InAl3P2Sb2 in P3m1 by DFT-r2SCAN → orientationally averaged effective hole mass (harmonic average) 0.274 m₀
Na2TlInF6 in R3 by r2SCAN+D4 (remark: doubtful) → orientationally averaged effective hole mass (harmonic average) 3.352 m₀
MgCd3Se2Te2 in Cmm2 by DFT (LDA) → orientationally averaged effective hole mass (harmonic average) 0.201 m₀
Ag3Cl2At in Imm2 by r2SCAN+SOC → orientationally averaged effective hole mass (harmonic average) 0.546 m₀
KRbS in P63/mmc by DFT (LDA) → orientationally averaged effective hole mass (harmonic average) 0.613 m₀
HgAs2S4 in C2/m by DFT-PBEsol (remark: doubtful) → orientationally averaged effective hole mass (harmonic average) 0.623 m₀
BeZn5S3Te3 in P3m1 by DFT-r2SCAN → orientationally averaged effective hole mass (harmonic average) 0.329 m₀
lanthanum fluoride selenide in P-6m2 by DFT-r2SCAN → orientationally averaged effective hole mass (harmonic average) 0.570 m₀, modulus of rigidity (Hill average) 43.14 GPa, polycrystalline Young's modulus (Hill) 110.9 GPa, single-crystal elastic constant C11 168.8 GPa, single-crystal elastic constant C12 88.47 GPa
Rb3K3OS2 in Fmm2 by r2SCAN+D3(BJ)-ATM → orientationally averaged effective hole mass (harmonic average) 0.940 m₀
LaY3O4Br2I2 in I4mm by r2SCAN+D3(BJ) → orientationally averaged effective hole mass (harmonic average) 0.837 m₀, max. Γ phonon freq. (computed cell) 587.5 cm⁻¹, Y2O2BrI–La2O2BrI mixing energy (P4mm endmembers as reference) 5.797 meV per atom
Mg4SSe2Te in R3m by DFT-PBEsol → orientationally averaged effective hole mass (harmonic average) 0.471 m₀, modulus of rigidity (Hill average) 14.45 GPa, polycrystalline Young's modulus (Hill) 39.20 GPa, single-crystal elastic constant C11 70.10 GPa, single-crystal elastic constant C12 35.21 GPa
HgN2 in C2/m by AM05 → orientationally averaged effective hole mass (harmonic average) 0.491 m₀
ordered Sc0.625In0.375N in Pmmm by DFT-PBEsol (remark: doubtful) → orientationally averaged effective hole mass (harmonic average) 0.478 m₀
InGa3Al2P6 in Cm by r2SCAN+SOC → orientationally averaged effective hole mass (harmonic average) 0.289 m₀
Cd5ZnSe2Te4 in P3m1 by DFT-r2SCAN → orientationally averaged effective hole mass (harmonic average) 0.256 m₀
SrZn2P2 in P-3m1, at 3 GPa by DFT-PBEsol → orientationally averaged effective hole mass (harmonic average) 0.211 m₀
ordered Cs0.5Rb0.5O in C2221 by r2SCAN+D3(BJ)-ATM → orientationally averaged effective hole mass (harmonic average) 4.364 m₀, max. Γ phonon freq. (computed cell) 829.0 cm⁻¹, CsO–RbO mixing energy (Cmce endmembers as reference) 6.704 meV per atom
KRbLaSbSe4 in P2/m by DFT-r2SCAN (remark: doubtful) → orientationally averaged effective hole mass (harmonic average) 0.784 m₀
YHBr2 in P63/mmc by rVV10 → orientationally averaged effective hole mass (harmonic average) 1.215 m₀, modulus of rigidity (Hill average) 18.07 GPa, polycrystalline Young's modulus (Hill) 45.48 GPa, single-crystal elastic constant C11 96.26 GPa, single-crystal elastic constant C12 25.66 GPa
GeGaAsSe in P3m1 by r2SCAN+D3(BJ) → orientationally averaged effective hole mass (harmonic average) 0.274 m₀
ordered MoTe0.5Se1.5 in C2/m by HSE06+D3(BJ) → orientationally averaged effective hole mass (harmonic average) 0.942 m₀
ordered In0.2Al0.8N in Imm2 by DFT-r2SCAN (remark: doubtful) → orientationally averaged effective hole mass (harmonic average) 1.104 m₀
NbS2IBr in P-1 by HSE06+D3(BJ) (remark: doubtful) → orientationally averaged effective hole mass (harmonic average) 1.530 m₀
LiZrRhGe in F-43m by MS1 → orientationally averaged effective hole mass (harmonic average) 0.864 m₀